According to PBE, ZrHg3 (Pm-3m) has a ΔH_f of -0.08 eV per atom. At the HSEsol level, cubic strontium magnesium tungstate shows a calculated E_gap of 4.10 eV. In experiments on Sr2MgWO6 (I4/m), the optical gap is 3.6 eV (onset of absorption, approximate).